Q: What does one-shot HSE06 on r2SCAN+rVV10 orbitals and geometries give for a vacuum-separated Hf$_{0.5}$Zr$_{0.5}$O$_2$ (001) slab containing 6 cation layers and constructed from the monoclinic structure (space group P21/c) (27 Å² in-plane cell with alternate Hf and Zr layers, 1 O removed and 1 NH substituted at each of the two surfaces) (remark: not checked against measurements; sensitive to the arrangement of H; the k-mesh can miss a band edge)?
A: The ionization energy of the surface with the higher vacuum level is 6.12 eV, the ionization energy of the surface with the lower vacuum level is 5.99 eV, the χ (face with higher E$_{vac}$) is 2.10 eV, the electron affinity of the surface with the lower vacuum level is 1.97 eV and the calculated band-gap energy (counting any surface states) is 4.02 eV.

Q: What does HSE06 on r2SCAN+rVV10 geometries give for a free-standing (001) film of 6 cation layers cut from polar orthorhombic (Pca21) ZrO2 (polar axis c, 1×2 cell, with 1 × (O²⁻ added on the positive face and O²⁻ taken off on the negative face) per 53 Å² cell) (remark: this method missed its lab check; the k-mesh can miss a band edge)?
A: The bulk-based ionization potential (IP) of the positive polar face is 8.16 eV and the bulk-referenced IP on the negative side of the polarization is 8.74 eV.

Q: What does one-shot HSE06 on r2SCAN+rVV10 orbitals and geometries give for a free-standing (100) film of 3 cation layers cut from monoclinic (P21/c) HfO2 (bare) (remark: this method missed its lab check; it may have no barrier to the lower form; only metastable; the k-mesh can miss a band edge)?
A: The bulk-based ionization potential (IP) of the surface with higher E$_{vac}$ is 8.82 eV and the ionisation energy from the bulk band edge (face with the lower vacuum level) is 7.68 eV.